1. KPdO6Br (P312): mBEEF (remark: doubtful) electron effective mass 2.33 m_e
2. CsNaCdSnS4 (I-4): MS0 electron effective mass 0.34 m_e
3. YTaO4 (I-4m2): SCAN (remark: doubtful) electron effective mass 0.50 m_e
4. Sr4AsBiO (I4mm): DFT (PBEsol) electron effective mass 0.22 m_e
5. barium strontium calcium sulfide (BaSrCaS3) (C2/m): HISS (remark: doubtful) electron effective mass 0.42 m_e
6. scandium indium aluminum nitride (Sc2InAl2N5) (R3m): DFT (r2SCAN) electron effective mass 0.52 m_e
7. francium cesium bromide (FrCs3Br4) (Cmmm): r2SCAN+D3(BJ)+SOC electron effective mass 0.37 m_e
8. Ba6 S1 Se3 Te2 (C2/m): MS2 (remark: doubtful) electron effective mass 0.42 m_e
9. Ge3 Pb1 S2 Se4 Sn2 (Amm2): rev-vdW-DF2 (remark: doubtful: the gap is so narrow that the bands may be inverted) electron effective mass 0.16 m_e
10. CsRbHgGeSe4 (I222): DFT (r2SCAN) electron effective mass 0.51 m_e
11. Al4S4IClBr2 (P1): r2SCAN+D3(BJ) electron effective mass 0.54 m_e
12. SrPbMg2O2S2 (P3m1): mBEEF electron effective mass 0.48 m_e
13. At6 Cs2 K3 Rb1 (Cm): optB88-vdW electron effective mass 0.27 m_e
14. YNaOS (R-3m): DFT (r2SCAN) electron effective mass 0.43 m_e
15. magnesium molybdenum oxide (MgMoO4) (C2/c): rVV10 electron effective mass 2.46 m_e
16. Sc2In2AlN5 (C2/m): GAM electron effective mass 0.53 m_e